Within r2SCAN, TiRhAs (F-43m) (at 300 K) is found to have an ω at 50% κ_ph accumulation of 89 1/cm and an ω at 90% κ_ph accumulation of 162 1/cm. CB electrons in Sn2Zr3S8 (C2/m) was studied in HSE06 + SOC, where its Seebeck coefficient at 900 K and a carrier concentration of 1e+18 cm⁻³ equals -577 μV K⁻¹, its Seebeck coefficient at 900 K and a carrier concentration of 1e+19 cm⁻³ equals -460 μV K⁻¹, its Seebeck coefficient at 900 K and a carrier concentration of 1e+20 cm⁻³ equals -272 μV K⁻¹ and its Seebeck coefficient at 900 K and a carrier concentration of 1e+21 cm⁻³ equals -118 μV K⁻¹. TiOF2 (titanium oxyfluoride) (C2221) was studied in r2SCAN+rVV10 and r2SCAN, where its average longitudinal optical (LO) phonon energy equals 84 meV. Sr2OsH6 (Fm-3m) was studied in r2SCAN, where its average phonon frequency of the Sr atoms equals 125 1/cm, its average phonon frequency of the Os atoms equals 129 1/cm and its average phonon frequency of the H atoms equals 1077 1/cm.